Calculated properties

Task: estimate the LAK on r2SCAN geometries result for Mg-doped 4H-SiC (P6₃mc, 1.56% of C sites substituted, 7.6×10²⁰ cm⁻³) (periodic array of neutral dopants, site beside 4 Si (hexagonal), at the undoped r2SCAN lattice, site symmetry m, no spin-orbit coupling) (remark: not checked against measurements; another form is close in energy, and other methods may prefer it).
Answer: theoretical mean energy of the third-lowest minority-spin impurity band in the gap (above the valence band edge) 2.80 eV, theoretical bottom of the third-lowest minority-spin impurity band in the gap (above the valence band edge) 2.65 eV, theoretical top of the third-lowest minority-spin impurity band in the gap (above the valence band edge) 3.00 eV, filling of the third-lowest minority-spin impurity band in the gap 0.0 %, share on Mg of the third-lowest minority-spin impurity band in the gap 9 % and share on Mg's neighbors of the third-lowest minority-spin impurity band in the gap 44 %